Calculated properties

vdW-DF-cx run on SnIn3Ag3Sb in Pmm2, +2.4% strain along [010], no Poisson relaxation finished: density of states within about 0.2 eV of the Fermi level = 0.376 states/eV per atom
GGA-PBEsol run on Sn2V in P6_422, +1.2% axial strain in the [0001] direction finished: density of states within about 0.2 eV of the Fermi level = 0.713 states/eV per atom, spin polarisation near the Fermi level = 30.03 %, largest spin moment on one atom = 0.532 μB, energy relative to the unstrained cell = 1.686 meV/atom, uniaxial stress, positive in tension = 2.201 GPa
r²SCAN run on rock-salt CeO, -1.5% isotropic strain within the (111) plane (remark: doubtful) finished: density of states within about 0.2 eV of the Fermi level = 0.899 states/eV per atom
BLYP run on WHfO4 in Cmmm, -1% isotropic strain within the (001) plane finished: density of states within about 0.2 eV of the Fermi level = 0.828 states/eV per atom, energy relative to the unstrained cell = 2.587 meV/atom, mean in-plane stress, positive in tension = -3.106 GPa
LDA+SOC run on YPt2InP in P4/nmm, at 10 GPa finished: density of states within about 0.2 eV of the Fermi level = 0.530 states/eV per atom
GGA-PBE run on Zr2VRu3Si3 in Amm2 finished: density of states within about 0.2 eV of the Fermi level = 0.624 states/eV per atom, spin polarisation near the Fermi level = 21.48 %, largest spin moment on one atom = 0.978 μB
GGA-PBE run on IrNi3GeSi3 in Pm finished: density of states within about 0.2 eV of the Fermi level = 0.277 states/eV per atom
DFT-LDA run on MoCrN2 in Pmm2 finished: density of states within about 0.2 eV of the Fermi level = 0.623 states/eV per atom
DFT-LDA run on Sb in Pm-3m (remark: doubtful) finished: density of states within about 0.2 eV of the Fermi level = 0.489 states/eV per atom, energy relative to the R-3m structure = 60.63 meV/atom
GGA-PBEsol run on ZrMoMn2Ru4 in R-3m, +1.5% biaxial strain in the (0001) plane, other dimensions held finished: density of states within about 0.2 eV of the Fermi level = 0.727 states/eV per atom, spin polarisation near the Fermi level = 63.70 %, largest spin moment on one atom = 3.323 μB, energy relative to the unstrained cell = 9.469 meV/atom, mean in-plane stress, positive in tension = 7.386 GPa
optB88-vdW run on In2Ga2N3As in P3m1, at 2 GPa (remark: doubtful: the k-mesh, or the interpolation on it, may be too coarse) finished: density of states within about 0.2 eV of the Fermi level = 0.196 states/eV per atom
GGA-PBE run on monoclinic CoGe in C2/m finished: density of states within about 0.2 eV of the Fermi level = 0.533 states/eV per atom